DFT results

At the B2GP-PLYP-D3(BJ)//ωB97X-D3(BJ) level, gaseous ZrI3 (name: zirconium triiodide) (remark: not checked against measurements; probably a little low, as the bonds to iodine come out too short) shows a vertical electron affinity EA_v of 1.33 eV.
According to CCSD(T)//ωB97X-D3(BJ), gaseous RuI2(CO) (name: carbonyldiiodoruthenium) (remark: not checked against measurements; probably a little low, as the bonds to iodine come out too short) has a vertical electron affinity EA_v of 3.23 eV and an anion vertical electron detachment energy (VEDE) of 3.41 eV.
According to CCSD(T)//ωB97X-D3(BJ), gaseous WS (name: tungsten monosulfide) (remark: not checked against measurements; a ground state's spin is unsure) has a vertical electron affinity EA_v of 1.37 eV, an EA (adiabatic) of 1.52 eV and an anion vertical electron detachment energy (VEDE) of 1.59 eV.
According to r2SCAN-D4//ωB97X-D3(BJ), gaseous CuCl(py) (name: chloro(pyridine)copper) (remark: not checked against measurements) has a vertical electron affinity EA_v of 0.58 eV, an EA (adiabatic) of 0.88 eV and an anion vertical electron detachment energy (VEDE) of 0.93 eV.
According to B2GP-PLYP-D3(BJ)//ωB97X-D3(BJ), gaseous Ti(NMe2)(OH) (name: (dimethylamido)(hydroxo)titanium) (remark: not checked against measurements; spin-contaminated) has a vertical electron affinity EA_v of 0.13 eV, an EA (adiabatic) of 0.24 eV and an anion vertical electron detachment energy (VEDE) of 0.27 eV.
According to ωB97M-V//ωB97X-D3(BJ), gaseous NiS (name: nickel monosulfide) (remark: not checked against measurements; the double hybrid and the other functionals disagree; not a one-electron transition, so may not be a spectrum's first strong band) has a vertical electron affinity EA_v of 1.86 eV.
At the r2SCAN-D4//ωB97X-D3(BJ) level, gaseous VCl3(NHMe) (name: trichloro(methylamido)vanadium) (remark: not checked against measurements) shows a vertical electron affinity EA_v of 1.99 eV, an EA (adiabatic) of 2.54 eV and an anion vertical electron detachment energy (VEDE) of 2.89 eV.
At the B2GP-PLYP-D3(BJ)//ωB97X-D3(BJ) level, gaseous TiF(NH3) (name: amminefluorotitanium) (remark: not checked against measurements; a ground state's spin is unsure; spin-contaminated) shows a vertical electron affinity EA_v of 0.45 eV and an EA (adiabatic) of 0.50 eV.
According to PBE0-D3(BJ)//ωB97X-D3(BJ), gaseous SrI (name: strontium monoiodide) (remark: not checked against measurements; the neutral has a lower form; probably a little low, as the bonds to iodine come out too short) has a vertical electron affinity EA_v of 1.11 eV.
According to B2GP-PLYP-D3(BJ)//ωB97X-D3(BJ), gaseous Co(MeCp) (name: (methylcyclopentadienyl)cobalt) (remark: not checked against measurements) has a vertical electron affinity EA_v of 0.74 eV, an EA (adiabatic) of 0.77 eV and an anion vertical electron detachment energy (VEDE) of 0.82 eV.
At the ωB97M-V//ωB97X-D3(BJ) level, gaseous VOCl2 (name: dichlorooxovanadium) (remark: not checked against measurements) shows a vertical electron affinity EA_v of 2.61 eV, an EA (adiabatic) of 2.99 eV and an anion vertical electron detachment energy (VEDE) of 3.36 eV.
According to ωB97M-V//ωB97X-D3(BJ), gaseous RhI(CO)3 (name: tricarbonyliodorhodium) (remark: not checked against measurements; probably a little low, as the bonds to iodine come out too short) has a vertical electron affinity EA_v of 1.13 eV and an anion vertical electron detachment energy (VEDE) of 2.53 eV.